First-principles data

According to PBEsol, AlGaMgO4 (R3m) (3 GPa) has a CBM effective mass of 0.31 m_e.
At the r2SCAN level, scandium sesquioxide (C2/m) shows a CBM effective mass of 2.57 m_e.
According to r2SCAN, cristobalite-type boron orthophosphate (I-4) (-1.5% uniaxial strain parallel to [110]) has a CBM effective mass of 0.55 m_e.
According to PBEsol, ordered AlP0.25As0.75 (Amm2) has a CBM effective mass of 0.30 m_e.
According to GLLB-SC, a 2D form of YInTe2Cl2 (biaxial strain ε∥ = +2.4%) has a CBM effective mass of 0.85 m_e.
At the vdW-DF2 level, silicon(IV) oxide (Pna2_1) (ε_biax = +3% in the (001) plane, all other strains zero) shows a CBM effective mass of 0.57 m_e. Experimentally, SiO2 (amorphous) has an electron mass of 0.5 m_e (film, tunnelling effective mass, thermally grown thin oxide, Fowler-Nordheim tunnelling).
At the GLLB-SC level, SnZnO2 (P4mm) (6 GPa) shows a CBM effective mass of 0.43 m_e.
According to r2SCAN, magnesium germanium diphosphide (Pna2_1) (remark: doubtful) has a CBM effective mass of 0.45 m_e.